First-principles data

formula  symmetry  system  theory  density of states within about 0.4 eV of the Fermi level [states/eV per atom]
ZrIrIn₅  P4/mmm  Hf_{Zr} center, sublattice concentration 1/4  r2SCAN-L  0.435